compound; symmetry; system; theory; remark; result
free-standing (101) slab of polar orthorhombic (Pca21) ZrO2 with 8 cation layers; -; polar axis c, with 1 × (3 O replaced by 2 N) on each face per 37 Å² cell, faces named by its polarization as cut; r2SCAN+rVV10; "not checked against measurements; the film left that phase as it relaxed, and what it became depends on the search"; "mean cation–anion bond length in cation layer 1 (numbered from the positively polarized face) 2.077 Å; mean cation–anion bond length in cation layer 2 (numbered from the positively polarized face) 2.150 Å; mean cation–anion bond length in cation layer 3 (numbered from the positively polarized face) 2.158 Å; mean cation–anion bond length in cation layer 4 (numbered from the positively polarized face) 2.135 Å; mean cation–anion bond length in cation layer 5 (numbered from the positively polarized face) 2.136 Å; mean cation–anion bond length in cation layer 6 (numbered from the positively polarized face) 2.157 Å"
amorphous TiO2 with 4.1 OH per nm²; -; "reaction O-H* + TiCl4 → O-TiCl3* + HCl at a full inhibitor layer of bis(dimethylamino)dimethylsilane (bound by SiMe2(NMe2)2 + H* → SiC4H12N* + C2H7N; 2.0 per nm²), less one molecule per cell,, 1.46 nm² cell"; HSE06-D3(BJ)//r2SCAN+rVV10; "not checked against measurements; one patch of a glass that a learned potential made"; "E_TS − E(separated reactants) -0.75 eV; activation barrier from the adsorbed state 0.50 eV; increase in TS energy caused by the inhibitor, relative to the uninhibited surface, each at its best site 0.55 eV; energy of the adsorbed products relative to the separated reactants -1.28 eV; energy of the separated products relative to the separated reactants -0.77 eV"
InMe3 adsorbed on bare Ta(110); -; coverage 0.81 per nm², intact; rev-vdW-DF2; at best metastable, as a reacted form is lower in r2SCAN+rVV10; closest bonding distance of adsorbate In to surface Ta 2.85 Å
Al3Sc; Pm-3m, #221; Cr_Al at the (111) APB, with a shift of 1/2[1-10]; r²SCAN; -; "net atomic charge of Cr from Bader analysis, site nearest the fault plane -0.20 e; nearest-neighbor distance of Cr on the site nearest the fault plane 2.788 Å; QTAIM charge of Cr at a site remote from the fault -0.16 e; nearest-neighbor distance of Cr far from the fault 2.842 Å; defect relaxation volume away from the fault, in the bulk-like region 2.1 Å³"
amorphous In-Ga-Zn oxide (In:Ga:Zn = 1:3:2); -; "Ga atom (neighbours O at 1.81, 1.83 and 1.88 Å; H at 1.56 Å; nearest metal Ga at 3.02 Å; 1.56 Å from the defect) at an O vacancy holding one H (charge +1; as H on metal; the missing O was bonded to 2 Ga and 1 Zn; nearest metals Ga at 1.7 Å, Zn at 1.9 Å, Ga at 2.1 Å, Ga at 2.9 Å and In at 3.5 Å)"; HSE06 on r2SCAN geometries; "such values missed their lab check; a learned potential made the glass"; "⁷¹Ga NMR quadrupolar coupling parameter C_Q -15.5 MHz; quadrupolar asymmetry 0.70"
amorphous HfO2 with an unpassivated surface; -; etch step CF3I(g) → CF3 (on 1 Hf and 1 O) + I (on 1 Hf) (CF3I breaking its C-I bond), 1.19 nm² cell; ωB97M-V//r2SCAN+rVV10; "not checked against measurements; one patch of a glass that a learned potential made"; "adsorption energy of the unreacted molecule (negative = exothermic) -0.92 eV; energy of reaction, separated reactants to product -2.29 eV"
a-InGaZnO4; -; "O atom (of a hydroxyl; neighbours Ga at 1.89 Å (which has 5 O), In at 2.08 Å (5 O); H at 1.013 Å; 1.01 Å from the defect) at interstitial H (charge +1; as a hydroxyl; nearest metals Ga at 2.5 Å, In at 2.6 Å, In at 2.7 Å, In at 2.9 Å and Ga at 2.9 Å)"; HSE06 ΔSCF on r2SCAN geometries; "a learned potential made the glass; includes a lasting rearrangement of the glass; without the cell's charged background, about 0.2 eV higher per unit of positive charge"; O 1s core-level shift (CLS) from the mean O binding energy in the pristine film 1.01 eV
gaseous SO2F2; -; name: sulfuryl fluoride; PBE0-D3(BJ)//ωB97X-D3(BJ); not checked against measurements; "vertical ionization potential 13.28 eV; adiabatic ionisation energy 12.71 eV; anion vertical detachment energy 4.28 eV"